Computed values

At the r2SCAN on HSE06 geometries level, the S-vacancy pair (SN–VGa) in GaN (charge 0, spin 1, about C1 symmetry, nucleus: Ga with 4 N at 1.93 to 1.95 Å, 1.93 Å from the atom with the most spin) shows a ⁶⁹Ga quadrupole coupling constant of 9.27 MHz and a Voronoi spin population of the atom of -0.006 electrons.